Computed values

Q: What does r2SCAN meta-GGA give for AuPd2CuSn2 [P3m1] (remark: doubtful: the cells may differ in a second way, such as a distortion that only some of them made, so their differences needn't come from the stated change)?
A: The minimum first-shell distance around Cu is 2.703 Å.

Q: What does r2SCAN meta-GGA give for Sn2Ni3Cu2 [C2/m, monoclinic]?
A: The minimum first-shell distance around Cu is 2.393 Å and the longest Cu–X distance (X = first-shell neighbor) is 2.773 Å.

Task: estimate the r2SCAN meta-GGA result for Cu9Ni [Cm, monoclinic].
Answer: minimum first-shell distance around Cu 2.493 Å and longest Cu–X distance (X = first-shell neighbor) 2.557 Å

Task: estimate the r2SCAN meta-GGA result for Al5AgCu4 [P4/mmm, tetragonal] (uniaxially strained by +2.4% along [110], zero transverse strain) (remark: doubtful: the k-mesh, or the interpolation on it, may be too coarse).
Answer: minimum first-shell distance around Cu 2.556 Å and longest Cu–X distance (X = first-shell neighbor) 2.856 Å

Task: estimate the DFT (PBEsol) result for CoNiCu3 [Cm].
Answer: minimum first-shell distance around Cu 2.489 Å and longest Cu–X distance (X = first-shell neighbor) 2.541 Å

Q: What does DFT (PBEsol) give for Cu2Fe [P2_1/m, monoclinic] (remark: not the ground state)?
A: The minimum first-shell distance around Cu is 2.495 Å and the longest Cu–X distance (X = first-shell neighbor) is 2.557 Å.

Q: What does r2SCAN meta-GGA give for Sn2Ni3Cu3 [Pm, monoclinic]?
A: The minimum first-shell distance around Cu is 2.565 Å and the longest Cu–X distance (X = first-shell neighbor) is 2.832 Å.

Task: estimate the r2SCAN meta-GGA result for InAlCu4S6 [Cm, monoclinic].
Answer: minimum first-shell distance around Cu 2.247 Å and longest Cu–X distance (X = first-shell neighbor) 2.349 Å